Simulation summary

Q: What does DFT-r2SCAN give for Sc2CS in R3m (+1% biaxial strain in the (0001) plane)?
A: The strain energy per atom is 2.813 meV/atom and the mean in-plane normal stress in the tension-positive convention is 3.013 GPa.

Task: estimate the rVV10 result for Sn2S3Te in No. 164 ((0001)-plane biaxial strain: +1%).
Answer: strain energy per atom 1.609 meV/atom and mean in-plane normal stress in the tension-positive convention 0.967 GPa

Task: estimate the MACE-MPA-0 (machine-learned potential) result for fluorite-type In2Au ((110)-plane biaxial strain: +1%).
Answer: strain energy per atom 1.052 meV/atom and mean in-plane normal stress in the tension-positive convention 0.668 GPa

Q: What does PET-OMAD-S+D3(BJ) (machine-learned potential) give for PdKRbBr4 in No. 47 (shear strain of +1.12% between the [001] and [100] directions)?
A: The strain energy per atom is 0.138 meV/atom and the shear component of the stress tensor is 0.120 GPa.

Task: estimate the DFT-PBEsol result for WTa4 in No. 166 (ε_[11-20] = -3%, uniaxial) (remark: doubtful).
Answer: strain energy per atom 9.656 meV/atom

Q: What does vdW-DF3-opt2 give for Cu3VS3Se in R3m (-0.75% uniaxial strain along [11-20])?
A: The strain energy per atom is 0.324 meV/atom and the uniaxial stress (tension positive) is -0.448 GPa.

Task: estimate the SevenNet-0 (machine-learned potential) result for GaGeO3 in No. 162 (ε_[11-20] = -1.2%, uniaxial).
Answer: strain energy per atom 0.972 meV/atom and uniaxial stress (tension positive) -1.997 GPa

Task: estimate the DFT (LDA) result for MoN2 in No. 194 (ε_[1-100] = +0.8%, uniaxial).
Answer: strain energy per atom 0.899 meV/atom and uniaxial stress (tension positive) 3.854 GPa

Task: estimate the HISS result for SnCoMnTi in No. 216 ((001)-plane biaxial strain: +3%).
Answer: strain energy per atom 30.79 meV/atom and mean in-plane normal stress in the tension-positive convention 11.77 GPa

Q: What does r2SCAN+D4+SOC give for GaAl3P2Sb2 in P-4m2 (+1% uniaxial strain along [001])?
A: The strain energy per atom is 0.527 meV/atom and the uniaxial stress (tension positive) is 0.711 GPa.

Task: estimate the mBEEF result for PdLiKCl6 in No. 149 (-2.4% (11-20) biaxial strain, out-of-plane dimension fixed).
Answer: strain energy per atom 5.582 meV/atom and mean in-plane normal stress in the tension-positive convention -1.193 GPa

Q: What does DFT-r2SCAN give for Zn4CdSe4Te in No. 160 (+1.6% (11-20) biaxial strain, out-of-plane dimension fixed)?
A: The strain energy per atom is 5.308 meV/atom and the mean in-plane normal stress in the tension-positive convention is 2.054 GPa.